trigonal tricalcium dinitride (Ca₃N₂) (No. 164), +2.4% (101̄0) biaxial strain
functional: HSE06
remark: without LO-TO splitting
highest Γ-point phonon frequency: 431 cm^-1

orthorhombic iridium monoboride (IrB) (No. 62)
functional: MACE-MPA-0 (machine-learned potential)
atomic volume: 11.1 Å3/atom

monoclinic Lu₄S₄TeSe (No. 12), fixed Y₄S₄TeSe cell
functional: PET-MAD-S 1.6 (machine-learned potential)
softest optical mode frequency at q = 0 (negative if unstable): 44.03 cm^-1

rhombohedral GaB (No. 160)
functional: LDA
atomic volume: 11.6 Å3/atom

monoclinic Hf₂SnS₂Se₄ (No. 5)
functional: optB86b-vdW
remark: doubtful: it includes the strain energy of another functional's geometry
ΔHf: -1.07 eV atom⁻¹

triclinic BaBSe₃ (No. 1)
functional: PBEsol
compression modulus: 25 GPa

Zr3As4 (I-43d)
functional: PBEsol
D(E) averaged from about 0.4 eV below to about 0.4 eV above EF: 0.263 states/eV per atom

monoclinic PtSnS₃Se (No. 8), +3% axial strain in the [001] direction
functional: HSE06+D3(BJ)
remark: without LO-TO splitting
highest Γ-point phonon frequency: 343 cm^-1

B3 beryllium monosulfide, ε_biax = +2% in the (110) plane, all other strains zero
functional: HSE06
calculated band gap Eg: 4.13 eV
experiment: unstrained BeS (F-43m): band gap 5.5 eV

In5P4Sb (I-4m2)
functional: HSE06
calculated lowest direct bandgap: 0.722 eV

tetragonal YLiS₂ (No. 141)
functional: SCAN+rVV10
ΔHf: -2.19 eV atom⁻¹

trigonal Cd₄Hg₂S₃Se₃ (No. 156), fixed Hg₂Zn₄S₃Se₃ cell
functional: PBEsol
softest optical mode frequency at q = 0 (negative if unstable): -26.31 cm^-1

Ce3SnO8 (Pm-3m)
functional: HSE06
density: 7.332 g cm⁻³
mean nearest-neighbour distance: 2.265 angstrom
lattice constant a: 5.326 angstrom
average distance between Ce and its 8 nearest neighbours: 2.328 angstrom
average distance between Sn and its 8 nearest neighbours: 2.244 angstrom

tetragonal TiZrBa₂N₄ (No. 99)
functional: HSE06
softest optical mode frequency at q = 0 (negative if unstable): 79.65 cm^-1

tetragonal AlAu₂Cd (No. 123)
functional: PET-OMat-S (machine-learned potential)
ΔHf: -0.28 eV atom⁻¹

monoclinic Sn₄SiGe₅ (No. 8)
functional: PET-OMat-S (machine-learned potential)
ΔHf: 0.06 eV atom⁻¹